Computed values

r2SCAN+rVV10 predicts that the band of the Si-O stretch of OH bonded to Si (mixed with the motion of the slab's own bonds; one mode per cell) at the reacting site after the step O-H* + (O)2HfCl2* → (O)3HfCl* + HCl (earlier: HfCl4 binds at O-H and loses Cl as HCl, then the grafted group loses Cl as HCl to another O-H) on a-SiO₂ surface at a coverage of 4.1 OH/nm² (cell covering 1.5 square nanometres) (remark: not checked against measurements; one small patch, and a learned potential made the glass; the product may have lower forms) has an IR intensity per cell with the field normal to the surface of 26 km/mol.
r2SCAN ΔSCF predicts that F at an interstitial site next to O at an interstitial site in silicon (Si) (charge -1, atom: Si with 1 O at 1.65 Å, 1 F at 1.84 Å and 3 Si at 2.34 to 2.42 Å, 1.7 Å from the defect) (remark: such values missed their lab check; one k-point can split like atoms by about 0.3 eV; the frozen core may make Si's shifts 10 to 20% too large) has a Si 2p core-electron binding energy shift (ΔCEBE) relative to the pristine lattice of 0.43 eV, a Si 2p initial-state CLS vs. defect-free bulk of 0.10 eV and a ΔE_B(Si 2p) due to final-state effects (vs. the pristine host) of 0.33 eV.
GGA-PBEsol predicts that tetragonal P42/nmc HfO₂ with Gd substituting 6.25% of the cation sites and charge-compensating vacancies on 1.56% of the O sites (+3% biaxial strain relative to the polar phase's (111) plane, lowest-energy orientation for this phase, one Hf₃₀Gd₂O₆₃ SQS cell) (remark: not checked against measurements; the tetragonal cell is distorted, and is tetragonal only on average) has a pseudocubic short-axis length of 5.119 Å, a length of the middle pseudocubic axis of 5.120 Å and a largest pseudocubic lattice parameter of 5.228 Å.
RPBE//rev-vdW-DF2 gives NiF₂(ads) → NiF(ads) + F(ads) on NiSi(111) with mixed Ni/Si termination (remark: this method puts whole depositions too far uphill; a bond is so stretched that an adsorbate may be little more than its pieces) a Δ_rE for separately adsorbed species of -1.27 eV.